Nb$_{2}$TiMo [P4/mmm, tetragonal]
functional: TPSS
density of states within about 0.2 eV of the Fermi level: 1.348 states/eV per atom
mean Fermi velocity: 3.852 10⁵ m/s

SrMgSn2Se4 [Cmmm], +3% biaxial strain in the (100) plane
functional: r²SCAN-L
volume: 27.5 Å³/atom

ordered Ba$_{0.5}$Ca$_{0.5}$Mn$_{2}$As$_{2}$ [Pm, monoclinic], under biaxial strain of +2% in the (001) plane
functional: BEEF-vdW
calculated band gap: 0.00 eV

L12 Mn$_{3}$Ge [Pm-3m, cubic], biaxially strained by +1.6% in the (111) plane, cell otherwise fixed
functional: LAK
magnetic moment: 2.58 μB/atom
experiment: unstrained Mn3Ge (D0_22, I4/mmm): saturation moment per atom 0.23 μB (298 K, composition Mn3.4Ge)

Ca8Pd [Fm-3m]
functional: LDA
remark: without LO-TO splitting
highest zone-center phonon: 223 cm-1

Pd6CoIn2 [C2/m]
functional: PET-OMat-S (machine-learned potential)
formation energy: -0.27 eV/atom

B$_{6}$As$_{5}$Sb [Cm, monoclinic], under biaxial strain of +2% in the (001) plane
functional: HSE06
calculated smallest direct gap: 1.670 eV
energy relative to the unstrained cell: 11.04 meV/atom
mean in-plane stress, positive in tension: 5.976 GPa

MgZn$_{2}$Cl$_{6}$ [C2/m, monoclinic]
functional: r²SCAN+rVV10
shortest distance from Zn to its first shell of neighbours: 2.447 Å
longest distance from Zn to its first shell of neighbours: 2.463 Å